DFT results

Within DFT-PBEsol, HfZr4V2N7 (space group Cm) (+2% biaxial strain in the (001) plane) is found to have an atomic volume of 11.2 Å³/atom.
rhombohedral PbHgSeTe (space group R3m, #160) was studied in DFT-PBEsol, where its frequency of the lowest Γ-point optical mode (negative values denote imaginary frequencies) equals 13.33 cm-1.